First-principles data

| Compound | Symmetry | Case | Theory | Remark | Result |
|---|---|---|---|---|---|
| wurtzite AlN | P63mc | Sb on N's site, charge +3, spin 3/2, about C3v symmetry, nucleus: Al with 4 N at 1.85 to 1.91 Å, 4.93 Å from the atom with the most spin, mean of 6 alike | HSE06 | the ground state is unsure | quadrupole coupling eQVzz/h of ²⁷Al -5.28 MHz; field-gradient asymmetry η 0.59; net spin on the atom (in its Voronoi cell) 0.007 electrons; net p spin on the atom (in its PAW sphere) 0.004 electrons; net d spin on the atom (in its PAW sphere) 0.002 electrons |
| alpha-Al₂O₃ | R-3c | interstitial Ru atom, charge +3, spin 1/2, about C1 symmetry, nucleus: Al with 6 O at 1.80 to 2.12 Å, 3.49 Å from the atom with the most spin | PBEsol on HSE06 geometries | - | quadrupole coupling eQVzz/h of ²⁷Al 2.97 MHz; net spin on the atom (in its Voronoi cell) 0.003 electrons |